First-principles data

crystal & space group & system & method & D(E) averaged from about 0.4 eV below to about 0.4 eV above E$_{F}$ [states/eV per atom] \\
\hline
Pt$_{9}$Sn$_{2}$Bi & P4/mmm & V$_{Pt}^{0}$ (site 3 of 4), 24-site supercell & HSE06 hybrid DFT & 0.313 \\